Simulation summary

Within HSE06 hybrid DFT, missing O atom with H added, near the boundary of amorphous HfO2 on amorphous InGaZn4O7 (1.8 angstroms inside the InGaZn4O7 (amorphous) from interface 1) (remark: one site in one model; a lower structure may be missing; the passivant doesn't stay bonded at the defect; not checked against measurements) is found to have a binding energy (positive if bound) relative to interstitial H 5.8 Å into the amorphous InGaZn4O7 (Fermi level at the VBM of amorphous InGaZn4O7) of 0.34 eV and a binding energy (positive if bound) relative to interstitial H 5.8 Å into the amorphous InGaZn4O7 (Fermi level at the CBM of amorphous InGaZn4O7) of 0.34 eV.